Relaxed structures from a DFT study of Sn on Al's site in InAl3As4 (P-43m)

They can include metastable forms and reference structures, such as a clean host or a free molecule. Learned potentials proposed many of the starting structures, and made any amorphous part.

A periodic cell (Al17As24In6Sn, charge +1), relaxed in r2SCAN:
48
Lattice="-5.7807 -5.7807 5.7807 -5.7807 5.7807 5.7807 -5.7807 0 -11.5614" pbc="T T T"
As -10.054 -1.522 -7.284
As -7.353 1.402 -7.182
Al -8.63 -2.867 -5.798
In -5.729 -0.047 -5.727
Al -8.691 2.911 -5.742
As -9.968 -4.373 -4.356
As -10.055 1.497 -4.259
As -13.059 4.258 -4.267
As -7.276 -1.525 -4.246
Sn -11.553 -2.904 -2.882
Al -14.479 0.021 -2.86
Al -8.629 0.024 -2.898
Al -2.882 -0.02 -2.879
Al -11.553 2.886 -2.882
Al -5.767 2.879 -2.871
As -7.273 -4.285 -1.488
As -4.267 -1.513 -1.492
As -13.052 1.498 -1.504
As -7.27 1.506 -1.485
As -10.046 4.253 -1.495
As -9.974 -1.432 -1.408
Al -8.63 -2.928 0.048
In -5.772 -0.016 0.006
Al -8.659 2.882 0.018
In -11.578 0.033 0.056
As -10.044 -4.283 1.533
As -13.05 -1.523 1.525
As -7.272 -1.507 1.524
As -10.04 1.51 1.532
As -4.276 1.496 1.512
As -7.28 4.269 1.513
Al -5.778 -2.902 2.894
Al -14.414 -0.036 2.936
Al -8.664 -0.01 2.901
Al -2.912 -0.035 2.865
Al -11.546 2.879 2.918
Al -5.784 2.879 2.885
As -7.283 -4.283 4.271
As -10.053 -1.507 4.279
As -7.29 1.51 4.272
As -4.268 4.251 4.268
In -5.747 0.034 5.742
In -5.808 5.737 5.746
Al -8.697 -2.929 5.759
In -11.554 -0.016 5.795
Al -8.668 2.882 5.788
As -7.35 -1.43 7.207
As -10.057 1.504 7.289

A periodic cell (Al17As24In6Sn, charge -1), relaxed in r2SCAN with forces of up to 0.12 eV/Å left:
48
Lattice="-5.7807 -5.7807 5.7807 -5.7807 5.7807 5.7807 -5.7807 0 -11.5614" pbc="T T T"
As -7.474 1.407 -7.22
Al -8.65 -2.857 -5.861
Al -8.725 2.921 -5.791
In -5.849 -0.049 -5.74
As -9.926 -4.41 -4.514
As -10.084 1.522 -4.317
As -12.998 -1.613 -4.155
As -7.325 -1.547 -4.231
Al -5.773 -2.89 -2.865
Al -2.905 0.013 -2.89
Al -8.628 0.114 -2.934
Al -11.55 2.883 -2.904
Sn -10.795 -3.617 -2.16
As -13.076 1.521 -1.559
As -7.279 -4.275 -1.507
As -4.288 -1.484 -1.498
As -7.248 1.566 -1.522
As -10.073 4.275 -1.512
As -9.915 -1.245 -1.399
Al -8.67 -2.865 -0.003
In -5.814 0.008 -0.006
In -11.621 0.073 0.023
Al -8.682 2.902 -0.014
As -10.066 -4.287 1.494
As -13.034 -1.543 1.491
As -7.276 -1.503 1.528
As -1.53 -1.503 1.511
As -10.06 1.531 1.515
As -4.305 1.519 1.468
As -7.298 4.279 1.512
Al -11.501 -2.875 2.89
Al -5.787 -2.901 2.905
Al -14.424 -0.023 2.856
Al -8.662 0.026 2.893
Al -2.98 -0.019 2.857
Al -5.786 2.877 2.889
As -7.332 -4.251 4.275
As -10.033 -1.473 4.28
As -4.328 -1.492 4.276
As -7.286 1.511 4.295
In -5.858 5.747 5.717
Al -8.642 -2.81 5.833
In -5.878 -0.064 5.85
In -11.569 -0.003 5.782
Al -8.69 2.898 5.777
As -10.07 1.512 7.277
Al -8.649 -0.035 8.591
As -10.08 -1.487 10.016

A periodic cell (Al17As24In6Sn, atomic moments summing to 0.5 μB), relaxed in r2SCAN:
48
Lattice="-5.7807 -5.7807 5.7807 -5.7807 5.7807 5.7807 -5.7807 0 -11.5614" pbc="T T T"
As -7.286 -1.506 -10.046
As -10.067 -1.539 -7.257
As -7.39 1.384 -7.173
Al -8.615 -2.901 -5.797
Al -8.708 2.883 -5.759
In -5.755 -0.042 -5.748
As -9.891 -4.441 -4.393
As -10.065 1.49 -4.254
As -7.279 -1.523 -4.248
Sn -11.554 -2.886 -2.933
Al -5.775 -2.894 -2.861
Al -8.624 0.028 -2.879
Al -2.879 -0.014 -2.88
Al -11.553 2.892 -2.891
As -7.277 -4.286 -1.49
As -4.268 -1.506 -1.491
As -13.042 1.496 -1.524
As -7.256 1.524 -1.495
As -10.042 4.263 -1.505
As -9.921 -1.408 -1.377
Al -8.616 -2.902 0.049
In -11.566 0.019 0.033
In -5.782 -0.012 0.005
Al -8.664 2.887 0.006
As -10.033 -4.296 1.507
As -13.039 -1.553 1.49
As -7.271 -1.487 1.547
As -10.059 1.527 1.52
As -4.277 1.49 1.505
As -7.277 4.276 1.503
Al -11.54 -2.91 2.871
Al -5.805 -2.887 2.922
Al -14.382 -0.058 2.904
Al -8.675 0.018 2.895
Al -2.931 -0.041 2.897
Al -5.784 2.88 2.871
As -10.075 -1.498 4.243
As -4.273 4.251 4.25
As -7.295 -4.286 4.297
As -7.29 1.526 4.269
Al -8.73 -2.895 5.746
In -11.548 -0.008 5.786
In -5.778 0.026 5.752
Al -8.67 2.892 5.793
In -5.784 5.734 5.751
As -7.465 -1.359 7.156
As -10.096 1.543 7.29
Al -8.733 0.053 8.676

A periodic cell (Al17As24In6Sn, charge -1), relaxed in r2SCAN with forces of up to 0.13 eV/Å left:
48
Lattice="-5.7807 -5.7807 5.7807 -5.7807 5.7807 5.7807 -5.7807 0 -11.5614" pbc="T T T"
As -7.447 1.238 -7.166
In -5.732 -0.104 -5.777
Al -8.715 2.835 -5.769
Al -8.714 -2.972 -5.701
As -7.262 -1.549 -4.263
As -10.094 1.465 -4.234
As -10.168 -4.179 -4.133
Al -8.59 0.019 -2.903
Al -2.884 -0.03 -2.919
Al -11.599 2.867 -2.864
Sn -12.236 -2.241 -2.231
As -7.254 -4.331 -1.512
As -4.256 -1.521 -1.51
As -13.077 1.486 -1.475
As -7.221 1.521 -1.518
As -10.023 4.24 -1.547
As -9.81 -1.414 -1.396
Al -8.582 -2.936 0.021
In -11.511 0.002 0.02
In -5.76 -0.018 -0.008
Al -8.645 2.878 -0.03
In -17.255 0.037 0.059
As -10.05 -4.298 1.475
As -13.091 -1.513 1.471
As -7.249 -1.517 1.517
As -10.026 1.538 1.519
As -4.264 1.485 1.501
As -7.266 4.269 1.464
Al -11.566 -2.875 2.829
Al -14.487 0.027 2.829
Al -5.799 -2.933 2.897
Al -2.932 -0.13 2.85
Al -8.648 0.004 2.865
Al -11.552 2.873 2.917
Al -5.779 2.896 2.867
As -10.058 -1.521 4.191
As -7.262 1.502 4.241
As -7.278 -4.351 4.258
As -4.28 -1.607 4.275
As -4.28 4.259 4.268
Al -8.722 -2.959 5.668
In -5.722 -0.008 5.712
In -11.51 -0.026 5.758
Al -8.652 2.863 5.764
As -7.434 -1.417 7.019
As -7.26 4.241 7.243
As -10.06 1.507 7.279
Al -8.661 -0.025 8.653

A periodic cell (Al35As48In12Sn, charge +1), relaxed in r2SCAN:
96
Lattice="5.7807 11.5614 5.7807 5.7807 5.7807 -11.5614 -5.7807 11.5614 -5.7807" pbc="T T T"
As 1.509 15.824 -13.061
Al 2.899 14.446 -11.551
In 0.04 17.306 -11.514
Al 2.929 20.204 -11.522
As 4.207 10.147 -10.156
As 1.5 13.074 -10.057
As -1.51 15.825 -10.05
As 4.281 15.837 -10.058
As 4.291 21.626 -10.051
As 1.517 18.848 -10.036
Sn 5.783 8.676 -8.671
Al 0.004 14.451 -8.666
Al 5.783 14.457 -8.669
Al 2.898 17.327 -8.659
Al 0.004 20.23 -8.659
Al 5.783 20.224 -8.671
Al 2.89 23.11 -8.662
Al 5.784 26.003 -8.67
Al 2.857 11.585 -8.647
As 1.501 10.055 -7.28
As -1.501 13.06 -7.302
As 4.265 13.08 -7.294
As 1.504 15.833 -7.28
As 7.284 15.836 -7.282
As 4.268 18.853 -7.292
As 1.503 21.615 -7.278
As 7.274 21.623 -7.29
As 4.27 24.631 -7.294
As 4.203 7.2 -7.203
As 7.358 10.145 -7.187
In -0.01 5.792 -5.782
In 0.006 11.577 -5.775
Al 8.665 14.445 -5.784
Al -2.852 14.472 -5.81
Al 2.889 14.457 -5.771
In 5.772 17.343 -5.786
In 0.006 17.353 -5.787
Al 2.891 20.229 -5.777
Al 8.636 20.202 -5.813
In 5.773 23.127 -5.78
Al 2.89 26.004 -5.78
Al 2.859 8.693 -5.742
In 5.742 11.617 -5.733
As -4.2 12.976 -4.357
As 1.501 7.278 -4.26
As -1.491 10.049 -4.289
As 4.278 10.053 -4.266
As 1.516 13.067 -4.267
As 7.298 13.078 -4.252
As -1.494 15.837 -4.279
As 4.281 15.836 -4.275
As 10.058 15.824 -4.279
As 1.515 18.841 -4.274
As 7.286 18.843 -4.272
As 4.281 21.613 -4.277
Al 2.898 5.775 -2.889
Al 0.004 8.673 -2.888
Al -2.853 11.518 -2.862
Al 2.888 11.555 -2.879
Al 0.009 14.449 -2.889
Al 5.774 14.451 -2.88
Al 2.891 17.331 -2.889
Al 8.638 17.297 -2.914
Al -2.851 17.367 -2.912
Al 0.011 20.229 -2.903
Al 5.779 20.229 -2.89
Al 2.892 23.112 -2.897
As 1.507 4.27 -1.51
As -1.522 7.3 -1.527
As 4.268 7.289 -1.509
As 1.502 10.054 -1.5
As -1.506 13.069 -1.51
As 4.266 13.069 -1.508
As 1.505 15.832 -1.504
As 7.274 15.831 -1.49
As -1.496 18.862 -1.508
As 4.267 18.852 -1.515
As 1.514 21.605 -1.514
In 0.04 5.836 -0.049
Al 2.897 8.675 0
In 0.006 11.564 0.004
In 5.778 11.569 -0.002
Al 2.889 14.448 0.002
In 0.008 17.347 -0.005
Al 2.891 20.224 0.002
As 1.515 7.295 1.514
As 4.283 10.054 1.5
As 1.51 13.066 1.51
As 7.291 13.065 1.509
As 4.28 15.833 1.5
As 1.511 18.846 1.511
Al 2.886 11.544 2.88
Al 5.783 14.448 2.882
Al 2.892 17.328 2.884
As 4.264 13.069 4.255
In 5.743 11.523 5.731

A periodic cell (Al35As48In12Sn, charge -1), relaxed in r2SCAN:
96
Lattice="5.7807 11.5614 5.7807 5.7807 5.7807 -11.5614 -5.7807 11.5614 -5.7807" pbc="T T T"
Sn 0.732 19.506 -13.728
As 1.471 15.839 -13.06
As 4.266 13.036 -13.043
In 0.002 11.568 -11.569
Al 2.871 14.437 -11.584
In 5.762 17.354 -11.573
Al 2.892 20.245 -11.553
In 5.763 23.124 -11.562
Al 2.941 8.734 -11.477
In 5.672 11.465 -11.461
In -0.08 17.288 -11.508
As 1.533 13.044 -10.065
As 4.262 15.833 -10.076
As 1.479 18.838 -10.056
As 7.276 18.843 -10.053
As 7.281 24.621 -10.056
As -1.545 15.766 -9.99
As 4.301 21.604 -10.028
As 4.376 9.887 -9.891
Al 2.931 11.468 -8.745
Al 0.037 14.408 -8.686
Al 5.772 14.444 -8.682
Al 2.879 17.339 -8.684
Al 8.66 17.333 -8.672
Al 2.886 23.105 -8.673
Al 8.661 23.113 -8.659
Al 5.777 26.001 -8.665
Al 5.805 20.24 -8.644
As 1.476 10.073 -7.291
As -1.467 13.054 -7.328
As 4.231 13.063 -7.33
As 1.495 15.838 -7.3
As 7.272 15.829 -7.287
As 4.263 18.852 -7.309
As 10.009 18.868 -7.29
As 1.487 21.614 -7.286
As 7.303 21.609 -7.256
As 4.251 24.629 -7.29
As 4.05 7.177 -7.186
As 7.435 10.298 -7.179
Al -2.846 14.485 -5.884
In -0.013 5.785 -5.772
Al 2.805 8.677 -5.758
In -0.024 11.548 -5.772
In 5.725 11.62 -5.764
Al 2.876 14.442 -5.805
Al 8.663 14.449 -5.779
In -0.009 17.344 -5.796
In 5.767 17.349 -5.793
Al 2.891 20.229 -5.793
As -4.118 12.955 -4.517
As -1.481 9.999 -4.258
As 4.26 10.044 -4.29
As 1.501 13.065 -4.288
As 7.278 13.076 -4.253
As -1.512 15.842 -4.294
As 4.268 15.823 -4.295
As 10.046 15.834 -4.269
As 1.512 18.838 -4.293
As 7.269 18.844 -4.291
As 4.279 21.61 -4.287
As 1.484 7.272 -4.241
Al 2.865 5.763 -2.876
Al -0.012 8.62 -2.854
Al 5.772 8.66 -2.894
Al -2.884 11.528 -2.919
Al 2.869 11.543 -2.901
Al -0.001 14.448 -2.903
Al 5.751 14.435 -2.881
Al 2.885 17.324 -2.9
Al 8.587 17.294 -2.899
Al 0.032 20.242 -2.91
Al 5.778 20.219 -2.887
Al 2.897 23.111 -2.894
As 1.461 4.303 -1.501
As 4.255 7.291 -1.517
As 1.482 10.055 -1.51
As -1.516 13.079 -1.535
As 4.24 13.053 -1.514
As 1.491 15.837 -1.508
As 7.236 15.798 -1.487
As 4.258 18.837 -1.517
As -1.473 18.898 -1.517
As 1.516 21.605 -1.516
Al 2.864 8.667 -0.013
In 5.76 11.559 -0.004
Al 2.873 14.446 0.001
Al 8.648 14.43 0.014
Al 2.892 20.219 0.005
As 1.478 7.291 1.47
As 4.265 10.042 1.499
As 7.269 13.046 1.515
As 4.263 15.828 1.503
Al 2.937 5.871 2.845
Al 5.772 14.443 2.9
In 5.73 11.538 5.723

A periodic cell (Al35As48In12Sn, atomic moments summing to 0.5 μB), relaxed in r2SCAN:
96
Lattice="5.7807 11.5614 5.7807 5.7807 5.7807 -11.5614 -5.7807 11.5614 -5.7807" pbc="T T T"
Al 0.003 14.452 -14.449
As 4.252 13.077 -13.079
As 1.505 15.848 -13.068
In -0.001 11.568 -11.564
Al 2.89 14.454 -11.563
In -0.001 17.327 -11.533
Al 2.922 20.227 -11.535
As 4.145 10.181 -10.166
As 1.495 13.092 -10.068
As 4.281 15.834 -10.061
As 1.512 18.849 -10.051
As -1.516 15.827 -10.044
As 7.292 18.841 -10.047
As 4.291 21.623 -10.046
Sn 5.778 8.624 -8.688
Al 0.002 8.668 -8.669
Al 2.842 11.594 -8.666
Al 0.007 14.459 -8.69
Al 5.782 14.451 -8.67
Al 2.893 17.329 -8.671
Al 0.001 20.227 -8.666
Al 5.779 20.225 -8.676
Al 2.889 23.114 -8.664
As 1.501 10.055 -7.279
As -1.474 13.067 -7.335
As 4.264 13.073 -7.295
As 1.505 15.833 -7.289
As 7.284 15.832 -7.278
As 4.271 18.845 -7.297
As 10.048 18.851 -7.289
As 1.502 21.614 -7.28
As 7.263 21.618 -7.306
As 4.268 24.635 -7.292
As 4.098 7.177 -7.152
As 7.399 10.169 -7.19
In -0.002 5.789 -5.775
In -0.006 11.572 -5.783
In 5.767 11.596 -5.756
Al -2.82 14.448 -5.832
Al 2.886 14.449 -5.777
Al 8.677 14.455 -5.772
In 0.009 17.345 -5.785
In 5.775 17.342 -5.78
Al 2.896 20.225 -5.784
Al 8.631 20.228 -5.809
Al 2.886 26.005 -5.774
Al 2.828 8.671 -5.721
As -4.088 12.941 -4.42
As -1.471 10.023 -4.29
As 4.277 10.05 -4.276
As 1.511 13.06 -4.269
As 7.294 13.08 -4.254
As -1.494 15.837 -4.279
As 4.276 15.829 -4.277
As 10.063 15.848 -4.271
As 1.52 18.84 -4.278
As 7.287 18.843 -4.271
As 4.285 21.611 -4.285
As 1.481 7.273 -4.229
Al 0.002 2.886 -2.889
Al 2.889 5.769 -2.883
Al -0.007 8.656 -2.875
Al -2.83 11.509 -2.894
Al 2.884 11.542 -2.885
Al 0.007 14.447 -2.89
Al 5.762 14.435 -2.88
Al 2.891 17.327 -2.89
Al 8.616 17.291 -2.881
Al -2.841 17.372 -2.893
Al 0.027 20.235 -2.902
Al 2.903 23.114 -2.899
As 1.507 4.266 -1.496
As 4.269 7.285 -1.507
As 1.499 10.046 -1.498
As -1.507 13.068 -1.511
As 4.253 13.058 -1.507
As 1.502 15.832 -1.498
As 7.248 15.804 -1.488
As 4.271 18.843 -1.516
As -1.483 18.883 -1.51
As 1.526 21.604 -1.523
In 0.012 5.817 -0.027
Al 2.895 8.671 0.004
In 0.004 11.563 0.002
In 5.778 11.567 -0.002
Al 2.888 14.446 0.007
In 0 17.35 -0.003
Al 2.896 20.22 -0.002
In 0.005 23.1 -0.035
As 1.515 7.288 1.514
As 4.286 10.053 1.504
As 7.288 13.061 1.513
As 4.279 15.832 1.504
As 1.509 18.848 1.509
Al 2.893 11.546 2.893
Al 2.889 17.331 2.885

A periodic cell (Al17As24In6Sn, charge -1), relaxed in r2SCAN:
48
Lattice="-5.7807 -5.7807 5.7807 -5.7807 5.7807 5.7807 -5.7807 0 -11.5614" pbc="T T T"
As -7.262 -1.499 -10.009
Al -8.656 -0.01 -8.614
As -7.246 1.503 -7.29
As -10.029 -1.51 -7.184
Al -8.561 -2.932 -5.772
In -5.738 0.012 -5.791
Al -8.641 2.862 -5.803
In -11.525 5.731 -5.769
As -9.732 -4.567 -4.411
As -7.248 -1.487 -4.254
As -10.026 1.478 -4.276
Sn -11.419 -2.748 -3.175
Al -5.747 -2.865 -2.861
Al -5.72 2.829 -2.923
Al -11.493 2.89 -2.897
Al -8.619 0.019 -2.847
Al -2.823 0 -2.846
As -7.232 -4.271 -1.482
As -4.24 -1.487 -1.472
As -12.994 1.504 -1.534
As -7.231 1.523 -1.482
As -10 4.267 -1.494
As -9.887 -1.426 -1.334
In -11.543 0.005 0.035
In -5.768 -0.01 0.031
Al -8.636 2.893 0.021
Al -8.577 -2.893 0.071
As -9.974 -4.318 1.516
As -12.976 -1.612 1.483
As -10.048 1.544 1.528
As -4.264 1.479 1.533
As -7.24 4.288 1.515
As -7.266 -1.456 1.592
Al -14.283 -0.11 2.912
Al -8.675 0.047 2.919
Al -5.765 2.882 2.885
Al -5.806 -2.812 2.99
As -10.084 -1.499 4.227
As -7.283 1.549 4.291
As -4.271 4.25 4.268
As -7.27 -4.255 4.36
Al -8.765 -2.862 5.77
In -11.498 0.016 5.808
In -5.832 0.004 5.811
Al -8.657 2.914 5.827
As -7.662 -1.248 7.147
As -10.133 1.628 7.332
Al -8.792 0.117 8.71

A periodic cell (Al17As24In6Sn, charge -1), relaxed in r2SCAN:
48
Lattice="-5.7807 -5.7807 5.7807 -5.7807 5.7807 5.7807 -5.7807 0 -11.5614" pbc="T T T"
As -7.298 -1.498 -10.041
As -10.083 -1.564 -7.232
As -7.447 1.344 -7.164
Al -8.609 -2.927 -5.786
In -5.776 -0.036 -5.763
Al -8.727 2.855 -5.776
As -9.866 -4.468 -4.413
As -7.278 -1.52 -4.244
As -10.079 1.488 -4.247
Al -5.779 -2.89 -2.859
Sn -11.554 -2.849 -2.921
Al -8.605 0.048 -2.867
Al -2.887 -0.009 -2.886
Al -11.561 2.896 -2.894
As -7.278 -4.289 -1.497
As -4.276 -1.5 -1.491
As -13.044 1.492 -1.539
As -7.234 1.559 -1.511
As -10.044 4.276 -1.521
As -9.828 -1.349 -1.328
In -11.55 0.017 0.015
In -5.8 -0.004 0.002
Al -8.669 2.898 -0.012
Al -8.589 -2.877 0.051
As -10.024 -4.294 1.483
As -13.036 -1.569 1.454
As -10.063 1.546 1.514
As -4.29 1.488 1.505
As -7.283 4.282 1.492
As -7.263 -1.476 1.575
Al -11.527 -2.898 2.828
Al -14.37 -0.063 2.868
Al -2.963 -0.055 2.918
Al -8.676 0.041 2.893
Al -5.79 2.888 2.863
Al -5.822 -2.885 2.953
As -10.086 -1.488 4.205
As -4.286 4.252 4.242
As -7.319 -4.285 4.306
As -7.29 1.544 4.272
Al -8.763 -2.875 5.74
In -11.54 -0.004 5.776
In -5.803 0.01 5.766
Al -8.678 2.9 5.799
In -5.783 5.74 5.755
As -7.547 -1.33 7.115
As -10.121 1.567 7.296
Al -8.755 0.057 8.654

A periodic cell (Al17As24In6Sn, charge +1), relaxed in HSE06:
48
Lattice="-5.7807 -5.7807 5.7807 -5.7807 5.7807 5.7807 -5.7807 0 -11.5614" pbc="T T T"
As -10.056 -1.523 -7.282
As -10.045 4.254 -7.293
As -7.345 1.417 -7.194
Al -8.634 -2.87 -5.796
In -5.737 -0.047 -5.734
Al -8.691 2.91 -5.742
As -9.979 -4.367 -4.348
As -10.057 1.496 -4.259
As -13.06 4.259 -4.266
As -7.278 -1.524 -4.248
Sn -11.552 -2.902 -2.881
Al -14.477 0.026 -2.863
Al -8.629 0.026 -2.897
Al -2.882 -0.017 -2.879
Al -11.555 2.886 -2.88
Al -5.768 2.878 -2.875
As -7.274 -4.286 -1.486
As -4.264 -1.514 -1.491
As -13.051 1.497 -1.498
As -7.267 1.504 -1.485
As -10.046 4.256 -1.494
As -9.978 -1.439 -1.415
Al -8.63 -2.925 0.049
In -5.77 -0.018 0.004
Al -8.659 2.88 0.017
In -11.574 0.028 0.05
As -10.047 -4.288 1.525
As -13.05 -1.519 1.52
As -7.271 -1.503 1.524
As -10.044 1.508 1.528
As -4.272 1.495 1.51
As -7.28 4.271 1.512
Al -5.782 -2.903 2.895
Al -14.414 -0.034 2.934
Al -8.665 -0.006 2.902
Al -2.911 -0.034 2.869
Al -11.547 2.879 2.918
Al -5.782 2.88 2.884
As -7.279 -4.288 4.279
As -10.054 -1.508 4.278
As -7.284 1.508 4.276
In -5.748 0.027 5.747
Al -8.696 -2.925 5.758
In -11.553 -0.017 5.794
Al -8.667 2.88 5.789
In -5.804 5.732 5.75
As -7.345 -1.437 7.217
As -10.06 1.504 7.289

A periodic cell (Al17As24In6Sn, charge -1), relaxed in HSE06:
48
Lattice="-5.7807 -5.7807 5.7807 -5.7807 5.7807 5.7807 -5.7807 0 -11.5614" pbc="T T T"
As -7.472 1.411 -7.225
Al -8.646 -2.855 -5.865
Al -8.732 2.92 -5.791
In -5.851 -0.049 -5.739
As -9.935 -4.399 -4.513
As -10.094 1.512 -4.321
As -7.326 -1.552 -4.226
As -12.975 -1.638 -4.128
Al -5.776 -2.893 -2.86
Al -2.901 0.017 -2.891
Al -8.628 0.115 -2.934
Al -11.55 2.878 -2.899
Sn -10.796 -3.628 -2.154
As -13.083 1.509 -1.566
As -7.288 -4.276 -1.506
As -4.285 -1.483 -1.498
As -7.243 1.563 -1.519
As -10.076 4.286 -1.511
As -9.926 -1.252 -1.407
Al -8.668 -2.858 -0.002
In -5.807 0.005 0
In -11.623 0.075 0.025
Al -8.684 2.902 -0.017
As -10.064 -4.289 1.483
As -13.037 -1.548 1.488
As -7.276 -1.5 1.535
As -1.523 -1.506 1.515
As -10.062 1.533 1.515
As -4.296 1.527 1.463
As -7.296 4.28 1.506
Al -11.502 -2.878 2.882
Al -5.789 -2.896 2.909
Al -14.427 -0.019 2.85
Al -8.664 0.028 2.897
Al -2.981 -0.02 2.854
Al -5.784 2.88 2.884
As -7.337 -4.242 4.282
As -10.036 -1.478 4.279
As -4.333 -1.483 4.285
As -7.281 1.513 4.293
In -5.857 5.746 5.713
Al -8.631 -2.788 5.843
In -11.564 0 5.779
Al -8.686 2.897 5.779
In -5.895 -0.072 5.857
As -10.072 1.516 7.28
Al -8.641 -0.044 8.567
As -10.073 -1.481 10.008

A periodic cell (Al17As24In6Sn, net moment 1 μB), relaxed in HSE06:
48
Lattice="-5.7807 -5.7807 5.7807 -5.7807 5.7807 5.7807 -5.7807 0 -11.5614" pbc="T T T"
As -10.066 -1.548 -7.252
As -7.391 1.371 -7.167
Al -8.617 -2.906 -5.786
Al -8.703 2.875 -5.753
In -5.752 -0.048 -5.74
As -9.913 -4.427 -4.378
As -13.063 4.27 -4.257
As -7.273 -1.53 -4.24
As -10.063 1.488 -4.246
Sn -11.554 -2.891 -2.901
Al -8.616 0.027 -2.874
Al -2.878 -0.018 -2.878
Al -11.552 2.886 -2.882
As -7.27 -4.292 -1.486
As -4.265 -1.509 -1.485
As -13.041 1.492 -1.516
As -7.248 1.525 -1.493
As -10.04 4.263 -1.502
As -9.912 -1.408 -1.376
In -11.558 0.017 0.036
In -5.779 -0.013 0.009
Al -8.661 2.885 0.008
Al -8.61 -2.902 0.051
As -10.03 -4.296 1.51
As -13.036 -1.551 1.493
As -10.051 1.522 1.526
As -4.274 1.487 1.512
As -7.275 4.272 1.505
As -7.264 -1.493 1.551
Al -11.533 -2.906 2.874
Al -5.799 -2.896 2.928
Al -14.385 -0.054 2.904
Al -8.666 0.015 2.901
Al -2.931 -0.048 2.903
Al -11.549 2.882 2.926
Al -5.78 2.88 2.877
As -10.066 -1.501 4.249
As -7.295 -4.29 4.299
As -7.281 1.523 4.277
As -4.27 4.246 4.259
Al -8.72 -2.898 5.756
In -11.541 -0.013 5.791
In -5.769 0.019 5.76
Al -8.665 2.888 5.799
In -5.786 5.731 5.756
As -7.436 -1.382 7.172
As -10.085 1.534 7.298
Al -8.721 0.038 8.68

A periodic cell (Al17As24In6Sn, charge +1), relaxed in DD-RSH-CAM:
48
Lattice="-5.7807 -5.7807 5.7807 -5.7807 5.7807 5.7807 -5.7807 0 -11.5614" pbc="T T T"
As -10.054 -1.522 -7.284
As -7.353 1.402 -7.182
Al -8.63 -2.867 -5.798
In -5.729 -0.047 -5.727
Al -8.691 2.911 -5.742
As -9.968 -4.373 -4.356
As -10.055 1.497 -4.259
As -13.059 4.258 -4.267
As -7.276 -1.525 -4.246
Sn -11.553 -2.904 -2.882
Al -14.479 0.021 -2.86
Al -8.629 0.024 -2.898
Al -2.882 -0.02 -2.879
Al -11.553 2.886 -2.882
Al -5.767 2.879 -2.871
As -7.273 -4.285 -1.488
As -4.267 -1.513 -1.492
As -13.052 1.498 -1.504
As -7.27 1.506 -1.485
As -10.046 4.253 -1.495
As -9.974 -1.432 -1.408
Al -8.63 -2.928 0.048
In -5.772 -0.016 0.006
Al -8.659 2.882 0.018
In -11.578 0.033 0.056
As -10.044 -4.283 1.533
As -13.05 -1.523 1.525
As -7.272 -1.507 1.524
As -10.04 1.51 1.532
As -4.276 1.496 1.512
As -7.28 4.269 1.513
Al -5.778 -2.902 2.894
Al -14.414 -0.036 2.936
Al -8.664 -0.01 2.901
Al -2.912 -0.035 2.865
Al -11.546 2.879 2.918
Al -5.784 2.879 2.885
As -7.283 -4.283 4.271
As -10.053 -1.507 4.279
As -7.29 1.51 4.272
As -4.268 4.251 4.268
In -5.747 0.034 5.742
In -5.808 5.737 5.746
Al -8.697 -2.929 5.759
In -11.554 -0.016 5.795
Al -8.668 2.882 5.788
As -7.35 -1.43 7.207
As -10.057 1.504 7.289

A periodic cell (Al17As24In6Sn, charge -1), relaxed in DD-RSH-CAM:
48
Lattice="-5.7807 -5.7807 5.7807 -5.7807 5.7807 5.7807 -5.7807 0 -11.5614" pbc="T T T"
As -7.477 1.414 -7.229
Al -8.644 -2.853 -5.866
Al -8.733 2.922 -5.792
In -5.851 -0.047 -5.741
As -9.931 -4.398 -4.514
As -10.092 1.513 -4.322
As -7.326 -1.553 -4.225
As -12.97 -1.648 -4.117
Al -5.775 -2.894 -2.859
Al -2.901 0.017 -2.891
Al -8.625 0.117 -2.937
Al -11.548 2.877 -2.899
Sn -10.802 -3.621 -2.16
As -13.085 1.51 -1.569
As -7.292 -4.274 -1.508
As -4.283 -1.485 -1.499
As -7.244 1.565 -1.521
As -10.075 4.285 -1.514
As -9.923 -1.25 -1.408
Al -8.669 -2.858 -0.002
In -5.809 0.004 0
In -11.626 0.075 0.027
Al -8.685 2.901 -0.017
As -10.062 -4.288 1.483
As -13.038 -1.552 1.491
As -7.278 -1.503 1.537
As -1.525 -1.509 1.518
As -10.06 1.533 1.516
As -4.295 1.529 1.462
As -7.298 4.278 1.508
Al -14.427 -0.019 2.85
Al -11.499 -2.878 2.883
Al -5.788 -2.897 2.91
Al -8.663 0.027 2.897
Al -2.983 -0.02 2.852
Al -5.784 2.88 2.884
As -7.34 -4.238 4.281
As -10.033 -1.48 4.279
As -4.333 -1.483 4.285
As -7.281 1.514 4.293
In -5.861 5.746 5.714
Al -8.628 -2.786 5.846
In -11.566 0 5.78
Al -8.686 2.896 5.779
In -5.897 -0.075 5.86
As -10.07 1.516 7.282
Al -8.639 -0.046 8.565
As -10.072 -1.48 10.006

A periodic cell (Al17As24In6Sn, net moment 1 μB), relaxed in DD-RSH-CAM:
48
Lattice="-5.7807 -5.7807 5.7807 -5.7807 5.7807 5.7807 -5.7807 0 -11.5614" pbc="T T T"
As -10.063 -1.55 -7.254
As -7.388 1.375 -7.17
Al -8.617 -2.905 -5.785
Al -8.703 2.877 -5.755
In -5.749 -0.047 -5.74
As -9.913 -4.426 -4.376
As -13.064 4.269 -4.256
As -7.273 -1.529 -4.241
As -10.061 1.489 -4.246
Sn -11.552 -2.89 -2.903
Al -8.617 0.026 -2.875
Al -2.878 -0.019 -2.877
Al -11.552 2.887 -2.882
As -7.27 -4.291 -1.486
As -4.265 -1.51 -1.486
As -13.043 1.493 -1.517
As -7.251 1.525 -1.493
As -10.039 4.262 -1.504
As -9.915 -1.411 -1.378
In -11.562 0.017 0.036
In -5.78 -0.013 0.009
Al -8.661 2.886 0.008
Al -8.61 -2.904 0.05
As -10.028 -4.294 1.512
As -13.037 -1.552 1.494
As -10.051 1.522 1.524
As -4.275 1.488 1.513
As -7.276 4.272 1.505
As -7.266 -1.494 1.552
Al -11.533 -2.907 2.875
Al -5.799 -2.896 2.927
Al -14.384 -0.054 2.905
Al -8.666 0.016 2.902
Al -2.931 -0.047 2.902
Al -11.548 2.881 2.925
Al -5.782 2.879 2.878
As -10.063 -1.503 4.248
As -7.296 -4.288 4.298
As -7.281 1.523 4.279
As -4.271 4.245 4.259
Al -8.72 -2.899 5.757
In -11.539 -0.013 5.791
In -5.766 0.018 5.76
Al -8.665 2.889 5.799
In -5.789 5.731 5.755
As -7.436 -1.384 7.176
As -10.083 1.535 7.298
Al -8.722 0.037 8.682
